Computed values

Task: estimate the transition-state theory on RPBE with PBEsol's prefactor result for a single Ru adatom at a B step (with a triangular microfacet), with Cu in every third site of its edge, of Ru(0001) (remark: the same calculation in r2SCAN+rVV10 missed its lab check on barriers; functionals disagree on its spin; the added element's arrangement is assumed).
Answer: downhill hop rate across the step edge, per path, 25 °C 7.8 s⁻¹, downhill hop rate across the step edge, per path, 100 °C 1600 s⁻¹, downhill hop rate across the step edge, per path, 250 °C 720000 s⁻¹ and downhill hop rate across the step edge, per path, 400 °C 2.1e+07 s⁻¹

Q: What does RPBE//rev-vdW-DF2 give for the reaction Rh(hfac)* → Rh* + hfac* on Rh(111) (hfac: hexafluoroacetylacetonate)?
A: The forward activation barrier from the adsorbed reactant is 0.54 eV.

Task: estimate the r2SCAN meta-GGA result for the N_O defect in α-quartz SiO2 (P3221) (total spin moment of 1 μB in the 0 charge state and 0 μB in the -1 charge state) (remark: such values missed their lab check).
Answer: free-to-bound emission linewidth at 0 K (electron capture in charge state 0) 0.72 eV and photoluminescence linewidth at 0 K for recombination of a valence-band hole with the defect in charge state -1 0.68 eV

Task: estimate the r2SCAN meta-GGA result for the K_C defect in 4H-SiC (Wyckoff 2b site, 4-fold coordinated by Si, mean neighbour distance 1.88 Å) (remark: the spin is unsure).
Answer: number of unpaired electrons in the -2 charge state 1 and local magnetic moment on the K atom in charge state -2, within its PAW sphere 0.02 μ_B

Task: estimate the harmonic transition-state theory on RPBE//rev-vdW-DF2 result for the reaction CH3CH2CH3* → CH3CH2CH2* + H* on Si-terminated Mo3Si(110) (remark: the barrier may be too low, as DFT didn't follow the whole path; the reactant is unbound in this method, so this means little).
Answer: log10 k_f(200 °C) in s⁻¹ -1.8, log10 k_f(300 °C) in s⁻¹ 0.5 and log10 k_f(400 °C) in s⁻¹ 2.1

Q: What does ωB97X-D3(BJ) give for the reactant complex of the gas-phase ligand exchange Si(CH3)3(N(CH3)2) + AlH3 → SiH(CH3)2(N(CH3)2) + AlH2(CH3) (singlet)?
A: The d(Al–C) for the bond formed by the reaction is 3.43 Å and the MBO of the Al–C bond that forms in the reaction is 0.00.

Q: What does ωB97M-V/C-PCM//B3LYP-D4 give for the Si(NH2)3-NH2 + H2O reaction in aqueous solution (H2PO4⁻-assisted Si–N cleavage, silicon nitride cluster model) (with 3 extra explicit water molecules and 1 M etchant, via an associative route) (remark: this method missed its lab check)?
A: The Int3 adduct free energy vs. free reactants (25 °C) is 35.2 kJ/mol, the Gibbs free energy of the fourth intermediate (adduct) relative to the separated reactants at 25 °C is 31.5 kJ/mol, the G(fifth intermediate, adduct) − G(separated reactants) at 25 °C is 13.2 kJ/mol, the Gibbs free energy of intermediate 6 (adduct) relative to the separated reactants at 25 °C is -23.3 kJ/mol, the Gibbs energy of the sixth transition state relative to the separated reactants (Si-O breaks and H transfer, 25 °C) is 24.8 kJ/mol and the free energy of the seventh intermediate, an adduct, with respect to the isolated reactants at 25 °C is -32.8 kJ/mol.

Q: What does optB88-vdW//rev-vdW-DF2 give for the reaction SiHCl2* → SiHCl* + Cl* on Si-terminated TiSi(210) (axes b < c < a) (remark: not checked against measurements)?
A: The ΔE_r (each adsorbed species calculated separately) is -0.08 eV.

Q: What does r2SCAN meta-GGA give for vacancy-compensated Sc-doped Pca2₁ HfO2, Sc on 6.25% of cation sites and vacancies on 1.56% of O sites (cell and ions relaxed to zero stress, single Hf30Sc2O63 SQS cell, single-domain state, 1 along the long axis, 3 along P measured from the fluorite phase) (remark: not checked against measurements)?
A: The stress-form piezoelectric constant (e33) is -1.13 C m⁻², the stress-form piezoelectric constant (e31) is -1.62 C m⁻², the stress-form piezoelectric constant (e32) is -1.35 C m⁻², the stress-form piezoelectric constant (e15) is -0.26 C m⁻² and the stress-form piezoelectric constant (e24) is 0.60 C m⁻².

Q: What does transition-state theory on optB88-vdW//r2SCAN+rVV10 give for 1-hexyne adsorbed on Mo(110) (clean surface) (simulation cell cross-section 1.12 nm²) (remark: not checked against measurements)?
A: The activation energy of non-dissociative desorption at 250 °C (Arrhenius) is 4.12 eV, the log10 of the first-order rate constant for molecular desorption in s⁻¹ at 150 °C is -29.9, the log10 of the first-order rate constant for molecular desorption in s⁻¹ at 250 °C is -20.5, the log10 of the first-order rate constant for molecular desorption in s⁻¹ at 350 °C is -14.2 and the log10 of the first-order rate constant for molecular desorption in s⁻¹ at 450 °C is -9.6.

Task: estimate the PBE0-D3(BJ)//ωB97X-D3(BJ) result for the gas-phase DEA reaction CHF2 + e⁻ → CHF + F⁻ (remark: not checked against measurements).
Answer: E_th (thermochemical, 0 K) 1.88 eV

Task: estimate the DD-PBE0 result for nitrogen substituting for oxygen in amorphous indium gallium zinc oxide (In:Ga:Zn = 1:2:1) (at an O site with original Ga–O bond lengths of 1.88, 1.93 and 1.98 Å) (remark: a learned potential made the glass; not checked against measurements, and a related check on crystals missed; one site in one model; includes a lasting rearrangement of the glass).
Answer: V_O filling energy per ½N2 (charge 0 vacant, -1 occupied, ε_F at the CBM, negative if energy is released) -0.99 eV and V_O filling energy per ½N2 (charge +2 vacant, -1 occupied, ε_F at the CBM, negative if energy is released) -1.34 eV

Task: estimate the transition-state theory on HSE06-D3(BJ)//r2SCAN+rVV10 result for the reaction Ru(tmm)(CO)3 → Ru(tmm)(CO)2* + CO (Ru(tmm)(CO)3 = tricarbonyl(trimethylenemethane)ruthenium) on Cu2O(100) with bridging OH at an areal density of 5.6/nm², standing in for copper's native oxide (10 Pa gas pressure, 1.43 nm² cell) (remark: r2SCAN+rVV10 missed its lab check on sticking probabilities; the saddle may be that of another motion).
Answer: Arrhenius activation energy for reaction from the adsorbed state (250 °C) 1.81 eV, base-10 logarithm of the unimolecular rate constant from the adsorbed state in s⁻¹ at 250 °C -5.7, decadic logarithm of the reverse reaction rate constant, k in s⁻¹, at 250 °C 5.3 and decadic logarithm of the reaction probability per incident molecule at 250 °C -15.9

Q: What does r2SCAN on r2SCAN+rVV10 geometries give for one Cl2 molecule in amorphous porous organosilicate (SiCOH) with a 2:3 molar ratio of methyl groups to silicon (Si27C18O45H54 structural model) (at the minimum-energy site of one simulation cell, centre 2.94 Å from the closest atom of the guest-free glass, closest contact Cl···O = 2.80 Å) (remark: not checked against measurements; the glass is a bond-switching model; for the intact gas, which may also react with the glass)?
A: The binding energy of the dissolved species in the host (free gas as zero, negative if bound) is -0.21 eV.

Task: estimate the DD-PBE0 result for nitrogen substituting for oxygen in amorphous indium gallium zinc oxide (In:Ga:Zn = 5:1:3) (where the removed O had bonds to Ga (1.92 Å), Zn (2.14 Å) and In (2.26 and 2.28 Å)) (remark: a learned potential made the glass; not checked against measurements, and a related check on crystals missed; a single hole may be bound too weakly; one site in one model).
Answer: donor ionization energy (+/0) 0.39 eV, trap depth E_c − E_t (0/−) 1.49 eV, trap level E_t − E_v (+/0) 2.46 eV and acceptor ionization energy (0/−) 1.36 eV

Q: What does r2SCAN+rVV10 give for wurtzite AlN with Ga on 4.17% of the cation sites and Lu on 4.17% of the cation sites (stress-free, one quasi-random Al44Ga2Lu2N48 cell)?
A: The effective coordination number of Al is 4.0, the d_mean(Al), bond length is 1.893 Å, the effective coordination number of Ga is 4.0, the d_mean(Ga), bond length is 1.949 Å, the effective coordination number of Lu is 4.0 and the d_mean(Lu), bond length is 2.126 Å.

Q: What does transition-state theory on optB88-vdW//r2SCAN+rVV10 give for methoxytrimethylsilane adsorbed on amorphous Al2O3 surface bearing 7.2 OH groups per nm² (10 Pa gas pressure, 1.11 nm² cell) (remark: not checked against measurements; one patch of a glass that a learned potential made; the slab has a lower form)?
A: The log10 θ_eq of the intact molecule at 250 °C, neglecting reactions is -3.7.

Q: What does rev-vdW-DF2 give for SiH3CH3* → SiH2CH3* + H* on C49 TiSi2(021) (Si-terminated, a < c < b setting) (remark: not checked against measurements)?
A: The ΔE_r (each adsorbed species calculated separately) is -1.14 eV.

Task: estimate the scalar-relativistic MP2 result for the isolated neutral Ti–Re diatomic system (lowest-energy state found, with respect to the isolated atoms) (remark: not checked against measurements; lacks spin-orbit coupling, which matters here; far from CCSD(T), as second order isn't enough).
Answer: pair interaction energy at an interatomic distance of 1.3 Å 18.55 eV, pair interaction energy at an interatomic distance of 1.4 Å 6.591 eV and pair interaction energy at an interatomic distance of 1.5 Å -0.405 eV

Task: estimate the DFT-LDA result for vacancy-compensated Pb-doped Pca2₁ Hf0.5Zr0.5O2, Pb on 9.38% of cation sites and vacancies on 4.69% of O sites (cell and ions relaxed to zero stress, single Zr15Hf14Pb3O61 SQS cell, single-domain state, 1 along the long axis, 3 along P measured from the fluorite phase) (remark: not checked against measurements).
Answer: piezoelectric tensor component d33 -3.8 pm/V, piezoelectric tensor component d31 -0.2 pm/V, piezoelectric tensor component d32 -6.1 pm/V, piezoelectric tensor component d15 -2.2 pm/V, piezoelectric tensor component d24 9.0 pm/V and thin-film piezoelectric coefficient d33,f along c, substrate-clamped -5.66 pm/V

Task: estimate the B2GP-PLYP-D3(BJ)//ωB97X-D3(BJ) result for the gas-phase dissociative ionization e⁻ + GaMe2(NH3) → GaMe2⁺ + NH3 + 2 e⁻ (remark: not checked against measurements).
Answer: E_th (thermochemical, 0 K) 6.42 eV

Task: estimate the CCSD(T)//ωB97X-D3(BJ) result for gas-phase negative ion formation via e⁻ + TeO(OH)2 → Te(OH)2⁻ + O (remark: not checked against measurements).
Answer: E_th (thermochemical, 0 K) 3.26 eV

Task: estimate the a collision-limit estimate on ωB97M(2)//PBE0-D3(BJ) result for the gas-phase reaction GaH2(NMe2) → GaH2 + NMe2 (remark: not checked against measurements).
Answer: log10 of an upper bound on the high-pressure rate constant in s⁻¹ at 200 °C -19.2, log10 of an upper bound on the high-pressure rate constant in s⁻¹ at 300 °C -12.6 and log10 of an upper bound on the high-pressure rate constant in s⁻¹ at 400 °C -8.0

Q: What does r2SCAN+rVV10 give for vacancy-compensated Al-doped Pca2₁ HfO2, Al on 18.8% of cation sites and vacancies on 4.69% of O sites (stress-free, one Hf26Al6O61 SQS, most favourable unconstrained ferroelectric reversal path identified in a cell of 32 f.u.) (remark: not checked against measurements; the polar phase is strongly distorted)?
A: The activation barrier for ferroelectric switching is 6.8 meV per formula unit.

Task: estimate the r2SCAN meta-GGA result for the Σ37 (743)[-111] symmetric tilt grain boundary in diamond-cubic Si (remark: not checked against measurements; may depend on the cell's size).
Answer: work of separation W_sep to relaxed, clean crystal surfaces 2.39 J/m^2

Q: What does r2SCAN ΔSCF on r2SCAN+rVV10 geometries give for a C atom (bonded to 3 H and N; one of 2 alike) of intact adsorbed HNMe2 on TiN(111), with a full layer of O in the places of the next N, and H on one O in three (coverage 1.08 per nm²) (remark: not checked against measurements; an idealized termination; at best metastable, as a reacted form is lower; the hole is probably overscreened in this small cell)?
A: The core-level C 1s binding-energy shift (relative to C bonded to 3 H and N in gaseous HNMe2, after adding the adsorbate-free surface's work function) is -0.45 eV and the final-state (screening) part of the C 1s shift (relative to C bonded to 3 H and N in gaseous HNMe2, after adding the adsorbate-free surface's work function) is -1.64 eV.

Task: estimate the r2SCAN+rVV10 result for rutile TiO2 ((111) film strained 25% of the way to the lattice of WO2, space group C2/c, the ideal rutile cell's axes a ≤ b) (remark: not checked against measurements).
Answer: unit-cell dimension a 4.624 Å, length of lattice vector b 4.624 Å, c 2.942 Å, volume per f.u. 31.45 Å^3 and largest cell-angle deviation Δθ_max from 90° 0.9 degrees

Q: What does PBE0-D3(BJ)//ωB97X-D3(BJ) give for the gas-phase dissociative ionization e⁻ + TiCl3(OMe) → TiCl3 + OCH3⁺ (rearranged) + 2 e⁻ (remark: not checked against measurements)?
A: The E_th (thermochemical, 0 K) is 11.24 eV.

Q: What does B3LYP-D4/C-PCM give for TS2 of the aqueous TiF3-OTi(OH)3 + F⁻ reaction (Ti–O cleavage, cluster model of TiO2) (3 further explicit waters, etchant at 1 mol/L, a path on which the metal first binds the new group; at this point: 3 H transfers)?
A: The titanium–oxygen separation along the bond to the leaving group is 1.875 Å and the magnitude of the imaginary wavenumber is 589 1/cm.

Q: What does scalar-relativistic r2SCAN give for the isolated neutral Ca–Xe diatomic system (lowest electronic state found, unrestricted calculation)?
A: The N↑ − N↓ at 2.4 Å separation is 0.00, the N↑ − N↓ at 2.6 Å separation is 0.00, the N↑ − N↓ at 2.8 Å separation is 0.00, the N↑ − N↓ at 3 Å separation is 0.00, the N↑ − N↓ at 3.25 Å separation is 0.00 and the N↑ − N↓ at 3.5 Å separation is 0.00.

Task: estimate the ωB97X-D3(BJ) result for gaseous InH2F⁻ (doublet, anion of: fluorodihydridoindium).
Answer: net Hirshfeld charge on the In atom -0.06 e, Hirshfeld charge per H atom -0.23 e, net Hirshfeld charge on the F atom -0.49 e, Hirshfeld N_α − N_β for the In atom 0.80, Hirshfeld ρ_s per H atom 0.08 and Hirshfeld N_α − N_β for the F atom 0.04

Q: What does r2SCAN-D4//ωB97X-D3(BJ) give for the gas-phase dissociation In(NHMe) → In + NHMe (remark: not checked against measurements)?
A: The bond cleavage energy at 0 K is 2.56 eV.